DFT results

With r²SCAN on HSE06 geometries, we obtain for a C–Al defect pair (CO–AlZr) in HfZrO₄ (HZO) (Pc) (polar orthorhombic phase, Hf and Zr in alternate (001) planes, charge 0, spin 1/2, on the O site with 1 Hf and 2 Zr at a mean 2.11 Å, about C1 symmetry, nucleus: O with 1 Zr at 2.03 Å and 2 Hf at 2.04 to 2.12 Å, 3.07 Å from the atom with the most spin) (remark: the sign means little, as η is near 1) a CQ(¹⁷O) of -0.68 MHz.

With r²SCAN on HSE06 geometries, we obtain for a vacancy–N defect pair (VY–NO) in cubic yttrium oxide (Ia3̄) (charge -3, spin 1/2, on the Y site with 6 O at a mean 2.28 Å, about C1 symmetry, nucleus: O with 4 Y at 2.27 to 2.29 Å, 3.15 Å from the atom with the most spin) a CQ(¹⁷O) of -0.91 MHz and a spin-up minus spin-down electron count in the atom's Voronoi cell of 0.007 electrons.

With r²SCAN on HSE06 geometries, we obtain for Al on Zr's site next to Ta on Zr's site in monoclinic ZrO2 (P21/c) (charge -1, spin 1/2, about C1 symmetry, nucleus: O with 1 Ta at 2.02 Å and 2 Zr at 2.12 to 2.14 Å, 2.02 Å from the atom with the most spin) a CQ(¹⁷O) of -1.32 MHz and a spin-up minus spin-down electron count in the atom's Voronoi cell of 0.022 electrons.

Calculations on W at the Ti position (WTi) in tetragonal strontium titanate (charge +1, spin 1/2, about C1 symmetry, nucleus: O with 1 W at 1.94 Å, 1 Ti at 2.01 Å and 2 Sr at 2.72 to 2.74 Å, 1.94 Å from the atom with the most spin) with r²SCAN on HSE06 geometries (remark: some of the distortion may be the host's own) yield a CQ(¹⁷O) of -1.26 MHz and a spin-up minus spin-down electron count in the atom's Voronoi cell of 0.025 electrons.

With DD-PBE0 on HSE06 geometries, we obtain for Ir on Zn's site in wurtzite ZnO (P63mc) (charge +2, spin 1/2, about Cs symmetry, nucleus: O with 4 Zn at 1.94 to 1.98 Å, 5.05 Å from the atom with the most spin, mean of 2 alike) (remark: sensitive to the k-mesh) a CQ(¹⁷O) of -0.41 MHz and a spin-up minus spin-down electron count in the atom's Voronoi cell of 0.005 electrons.

Calculations on a N–Ti defect pair (Nᵢ–Ti(Hf)) in monoclinic hafnium oxide (charge +2, spin 1/2, about C1 symmetry, nucleus: O with 1 N at 1.36 Å, 1 Ti at 2.22 Å and 2 Hf at 2.29 to 2.40 Å, 1.36 Å from the atom with the most spin) with r²SCAN on HSE06 geometries yield a CQ(¹⁷O) of -11.6 MHz and a spin-up minus spin-down electron count in the atom's Voronoi cell of 0.118 electrons.

With r²SCAN on HSE06 geometries, we obtain for Fe on Ga's site next to O on N's site in wurtzite GaN (P63mc) (charge +1, spin 5/2, about Cs symmetry, nucleus: O with 3 Ga at 2.02 to 2.04 Å and 1 Fe at 2.03 Å, part of the defect, 2.03 Å from the atom with the most spin) a CQ(¹⁷O) of 1.15 MHz and a spin-up minus spin-down electron count in the atom's Voronoi cell of 0.117 electrons.

Calculations on C on O's site next to C on O's site in α-Al2O3 (R-3c) (charge +1, spin 1/2, about C1 symmetry, nucleus: O with 4 Al at 1.84 to 1.98 Å, 3.74 Å from the atom with the most spin) with r²SCAN on HSE06 geometries yield a CQ(¹⁷O) of 2.53 MHz and a spin-up minus spin-down electron count in the atom's Voronoi cell of 0.022 electrons.

Calculations on O on P's site next to O on P's site in zinc-blende InP (F-43m) (charge +1, spin 1/2, about Cs symmetry, nucleus: O with 4 In at 2.27 to 2.43 Å, part of the defect, 2.43 Å from the atom with the most spin) with r²SCAN on HSE06 geometries (remark: this charge is never the stable one) yield a CQ(¹⁷O) of 1.49 MHz and a spin-up minus spin-down electron count in the atom's Voronoi cell of 0.084 electrons.

Calculations on Zn at the La position (ZnLa) in A-lanthanum oxide (charge +2, spin 3/2, about C3v symmetry, nucleus: O with 4 La at 2.29 to 2.47 Å, 4.93 Å from the atom with the most spin, mean of 3 alike) with r²SCAN on HSE06 geometries (remark: a lower, rearranged state exists; the ground state is unsure) yield a CQ(¹⁷O) of -0.33 MHz and a spin-up minus spin-down electron count in the atom's Voronoi cell of 0.031 electrons.

With r²SCAN on HSE06 geometries, we obtain for Co at the Ge position (CoGe) in tetragonal germanium dioxide (charge -2, spin 3/2, about D2h symmetry, nucleus: O with 2 Ge at 1.81 Å and 1 Co at 2.01 Å, 2.01 Å from the atom with the most spin, mean of 4 alike) a CQ(¹⁷O) of -7.03 MHz and a spin-up minus spin-down electron count in the atom's Voronoi cell of 0.048 electrons.

With r²SCAN on HSE06 geometries, we obtain for Ir at the In position (IrIn) in cubic indium oxide (charge +2, spin 1, on the In site with 6 O at a mean 2.18 Å, about Ci symmetry, nucleus: O with 1 Ir at 2.01 Å and 3 In at 2.23 to 2.28 Å, 2.01 Å from the atom with the most spin, mean of 2 alike) a CQ(¹⁷O) of -4.93 MHz and a spin-up minus spin-down electron count in the atom's Voronoi cell of 0.041 electrons.

With r²SCAN on HSE06 geometries, we obtain for Mo at the Ga position (MoGa) in monoclinic gallium oxide (charge +2, spin 1/2, on the Ga site with 6 O at a mean 2.00 Å, about Cs symmetry, nucleus: O with 3 Ga at 1.91 to 2.11 Å and 1 Mo at 2.09 Å, 2.09 Å from the atom with the most spin, mean of 2 alike) a CQ(¹⁷O) of -2.11 MHz and a spin-up minus spin-down electron count in the atom's Voronoi cell of 0.030 electrons.

With r²SCAN on HSE06 geometries, we obtain for a P–Ga defect pair (PSi–GaSi) in α-quartz silica (charge +1, spin 1/2, about C1 symmetry, nucleus: O with 1 Si at 1.60 Å and 1 Ga at 1.75 Å, 2.92 Å from the atom with the most spin) (remark: HSE06, which gave the structure, may spread the hole too far) a CQ(¹⁷O) of -5.14 MHz and a spin-up minus spin-down electron count in the atom's Voronoi cell of 0.113 electrons.

With r²SCAN on HSE06 geometries, we obtain for Cr at the Ti position (CrTi) in anatase titanium dioxide (I4₁/amd) (charge +1, spin 1/2, about Cs symmetry, nucleus: O with 2 Ti at 1.88 to 1.92 Å and 1 Cr at 2.07 Å, 2.07 Å from the atom with the most spin) a CQ(¹⁷O) of 1.88 MHz and a spin-up minus spin-down electron count in the atom's Voronoi cell of 0.020 electrons.

Calculations on F on O's site next to a vacancy of O in ZrSiO4 (I41/amd) (charge -2, spin 1/2, about Cs symmetry, nucleus: O with 1 Si at 1.62 Å and 2 Zr at 2.13 to 2.26 Å, 3.88 Å from the atom with the most spin, mean of 2 alike) with PBEsol on HSE06 geometries (remark: the sign means little, as η is near 1) yield a CQ(¹⁷O) of -2.29 MHz.